DFT results

transition-state theory on HSE06-D3(BJ)//r²SCAN+rVV10 predicts that the etch step (*O)3Si(OH) + HF(g) + H2O(g) → (*O)3SiF + H2O(g) + H2O(g) (HF replacing OH, with H2O as the proton's relay) on α-quartz SiO2(10-10) with 7.6 vicinal silanols per nm² (1.31 nm² cell) (remark: r2SCAN+rVV10 missed its lab check on barriers; the products lie above the transition state; the saddle may be that of another motion) has a log10(k/s⁻¹) for barrier crossing from the adsorbed state at 25 °C of -9.6, a log10(k/s⁻¹) for barrier crossing from the adsorbed state at 250 °C of 0.2 and a log10(k/s⁻¹) for barrier crossing from the adsorbed state at 600 °C of 5.6.